DFT results

r²SCAN gives the (101) facet of YbOs2Si2 (I4/mmm) (terminated by a half-occupied layer of Yb over Os) a mean in-plane tensile surface stress of 0.9 N/m.
r²SCAN predicts that the (0001) facet of Zr5Sn3 (P63/mcm) (terminated by a half-occupied layer of Zr over Zr3Sn3) has a mean in-plane tensile surface stress of 1.8 N/m.
r²SCAN predicts that the (111) facet of AlCr2Se4 (Fd-3m) (terminated by a half-occupied layer of Cr over Al) has a mean in-plane tensile surface stress of 0.1 N/m.
r²SCAN gives the (10-10) facet of rhombohedral barium cyanamide (terminated by N over Ba) a mean in-plane tensile surface stress of 0.4 N/m.